Computed values

Task: estimate the the study of adsorption in BEEF-vdW (on RPBE's structures) result for Hf<sub>3</sub>Zr<sub>6</sub>N(0 6 1) surface in Cmc2<sub>1</sub> (slab: large).
Answer: σ<sub>BEEF</sub>-vdW(ΔE<sub>ads</sub>(F)) 0.30 eV